DFT results

## wz-Al<sub>0.75</sub>Sc<sub>0.25</sub>N with a cation-site Lu concentration of 4.17%, 0 GPa, Al<sub>34</sub>Sc<sub>12</sub>Lu<sub>2</sub>N<sub>48</sub> quasirandom supercell, single configuration
DFT (PBEsol) results
static relative permittivity ε<sub>r</sub> normal to c at constant strain: 9.80
low-frequency dielectric constant for E ∥ c, clamped cell: 13.18

## gas-phase reaction TaCl5(NH2Me) → TaCl5 + MeNH2
a collision-limit estimate on ωB97M-V//PBE0-D3(BJ) results
remark: not checked against measurements
upper-limit estimate of log10(k<sub>∞</sub> / s⁻¹) at T = 200 °C: 3.7
upper-limit estimate of log10(k<sub>∞</sub> / s⁻¹) at T = 300 °C: 6.2
upper-limit estimate of log10(k<sub>∞</sub> / s⁻¹) at T = 400 °C: 7.9

## amorphous HfO2 with 6.7 OH per nm², reaction AlMe3 → AlMe2* + Me* (AlMe3 = trimethylaluminium), 1.19 nm² cell
r²SCAN+rVV10 results
remark: not checked against measurements; one patch of a glass that a learned potential made
ΔE<sub>r</sub> for forming the adsorbed products from the non-interacting reactants: -1.78 eV

## initially clean wurtzite ZnO(10-10) surface after adsorption of 4.5 HF molecules per nm², 1.34 nm^2 surface supercell
RPBE//r²SCAN+rVV10 results
remark: a rebuilt layer, which a real surface needn't reach
change in the vacuum level from the unmodified surface, with potentials aligned deep in the slab: 0.83 eV

## wurtzite CdSe in P6<sub>3</sub>mc, #186, interstitial Ti atom
HSE06 hybrid DFT results
remark: a lower state may be missing; a charge may not be stable; this method missed its lab check on levels
zero-phonon transition energy for electron capture by the q = +3 defect: 1.33 eV
lattice reorganization energy λ (e⁻ capture, initial q = +3): 0.32 eV
mean energy of the phonons coupled to electron capture by a center of charge +3: 20 meV
lower bound on the Huang–Rhys factor S for electron capture in charge state +3: 16.1
classical barrier for electron capture by multiphonon emission at a center of charge +3: 0.81 eV
PL peak position for radiative electron capture by the +3 charge state: 1.01 eV

## reaction CH3C(CH2)CH2* → tmm* + H* on N-terminated ε-TaN(10-11), tmm: trimethylenemethane
harmonic transition-state theory on RPBE//rev-vdW-DF2 results
log10 k<sub>f</sub>(200 °C) in s⁻¹: 6.8
log10 k<sub>f</sub>(300 °C) in s⁻¹: 7.9
log10 k<sub>f</sub>(400 °C) in s⁻¹: 8.7
log10 of the reverse rate constant in s⁻¹ at 300 °C, per site at unit coverages: 0.9

## RuH<sub>2</sub>(PF<sub>3</sub>)<sub>4</sub>* dissociation to RuH<sub>2</sub>(PF<sub>3</sub>)<sub>3</sub>* + PF<sub>3</sub>* over the Ru/Si-terminated CsCl-type RuSi(110) slab
harmonic transition-state theory on rev-vdW-DF2 results
remark: this method missed its lab check on barriers
log10 k<sub>f</sub>(200 °C) in s⁻¹: 11.4
log10 k<sub>f</sub>(300 °C) in s⁻¹: 11.7
log10 k<sub>f</sub>(400 °C) in s⁻¹: 11.9
log10 of the reverse rate constant in s⁻¹ at 300 °C, per site at unit coverages: -7.6
log10 of the reaction probability per gas-surface collision at 300 °C: -0.3

## the gas-phase reaction AlMe2(tBu) → AlMe2 + tBu
a collision-limit estimate on ωB97M-V//PBE0-D3(BJ) results
remark: not checked against measurements
upper-limit estimate of log10(k<sub>∞</sub> / s⁻¹) at T = 200 °C: -13.9
upper-limit estimate of log10(k<sub>∞</sub> / s⁻¹) at T = 300 °C: -8.1
upper-limit estimate of log10(k<sub>∞</sub> / s⁻¹) at T = 400 °C: -4.1

## amorphous SiO<sub>2</sub> surface with an OH density of 4.1 nm⁻², reaction O-H* + HfCl4 → O-HfCl3* + HCl at a full inhibitor layer of (dimethylamino)trimethylsilane (bound by SiMe3(NMe2) + H* → SiC3H9* + C2H7N; 2.8 per nm²), less one molecule per cell,, 1.45 nm² supercell, gas pressure 10 Pa
transition-state theory on r²SCAN+rVV10 results
remark: not checked against measurements; one patch of a glass that a learned potential made; the slab has a lower form; with estimated vibrations
base-10 logarithm of the product desorption rate constant in s⁻¹ at 250 °C: 11.6
log10 of the probability of reaction per gas-surface collision at 250 °C: -2.0

## gas-phase reaction Sn(iPr)(NMe2)3 → Sn(iPr)(NMe2)2 + NMe2
ωB97M-V//PBE0-D3(BJ) results
remark: not checked against measurements
BDE_298: 248.2 kJ mol⁻¹
free energy change ΔG for the reaction at 298 K, 1 bar: 188 kJ mol⁻¹
free energy change ΔG for the reaction at 500 K, 1 bar: 146 kJ mol⁻¹
free energy change ΔG for the reaction at 700 K, 1 bar: 104 kJ mol⁻¹

## gas-phase dissociative ionization e⁻ + WO(OMe)2 → W(OMe)2⁺ + O + 2 e⁻
r²SCAN-D4//ωB97X-D3(BJ) results
remark: not checked against measurements
0 K thermochemical threshold energy: 13.93 eV

## gas-phase reaction VCl → V + Cl
a collision-limit estimate on PBE0-D3(BJ) results
remark: not checked against measurements; a ground state's spin is unsure
upper-limit estimate of log10(k<sub>∞</sub> / s⁻¹) at T = 200 °C: -35.7
upper-limit estimate of log10(k<sub>∞</sub> / s⁻¹) at T = 300 °C: -26.9
upper-limit estimate of log10(k<sub>∞</sub> / s⁻¹) at T = 400 °C: -20.7